Computed values

Pt$_{3}$Al$_{5}$Si (Imm2), species: O2 | DFT-r2SCAN | −ΔE$_{rxn}$ for O$_{2}$ uptake: 10.52 eV per molecule | gravimetric O$_{2}$ uptake in the first step: 1.6 %
SrPd$_{2}$Si$_{2}$ (I4/mmm), species: O2 | DFT-r2SCAN | −ΔE$_{rxn}$ for O$_{2}$ uptake: 9.83 eV per molecule | gravimetric O$_{2}$ uptake in the first step: 7.2 %